DFT results

formula & case & theory & remark & height of the middle anion above the metals' mean at s = 2.57 Å [Å] & height of the middle anion above the metals' mean at s = 2.95 Å [Å] & height of the middle anion above the metals' mean at s = 3.33 Å [Å] & height of the middle anion above the metals' mean at s = 3.59 Å [Å] & height of the middle anion above the metals' mean at s = 3.91 Å [Å] & height of the middle anion above the metals' mean at s = 4.18 Å [Å] \\
\hline
α-In2Se3-type monolayer of AlInS3 (S-Al-S-In-S from the bottom) & polar form with its fourfold metal at the bottom, uniform polarization reversal at fixed lattice, starting from fourfold metal below and sixfold above, s = path length over all atoms & r2SCAN+rVV10 & not checked against measurements & -0.17 & -0.28 & -0.36 & -0.40 & -0.44 & -0.46 \\